Computed values

Q: What does r2SCAN+rVV10 give for triclinic Rb₂(C₆HO₄Cl₂)₂(C₆H₂O₄Cl₂)·6H₂O (space group P-1)?
A: The energy separation between the two highest valence bands is 0.04 eV.

Q: What does r2SCAN meta-GGA give for monoclinic LaBiO₄ (space group P2₁/c)?
A: The energy separation between the two highest valence bands is 0.00 eV.

Task: estimate the r2SCAN+rVV10 result for Pb3Po2I2 (space group C2/m).
Answer: energy separation between the two highest valence bands 0.56 eV

Task: estimate the r2SCAN+rVV10 result for tetragonal MgCdZn₂Se₄ (space group I-42m).
Answer: energy separation between the two highest valence bands 0.00 eV

Q: What does r2SCAN+rVV10 give for monoclinic Rb₂CaCdBr₆ (space group P2₁/c)?
A: The energy separation between the two highest valence bands is 0.00 eV.

Task: estimate the r2SCAN+rVV10 result for monoclinic CsK₂TlBr₄ (space group P2/m).
Answer: energy separation between the two highest valence bands 0.49 eV

Q: What does r2SCAN+rVV10 give for monoclinic tetrachlorostannane (SnCl₄) (space group P2₁/c)?
A: The energy separation between the two highest valence bands is 0.00 eV.

Task: estimate the r2SCAN+rVV10 result for trigonal Cs₂HoLuS₄ (space group P-3m1).
Answer: energy separation between the two highest valence bands 0.00 eV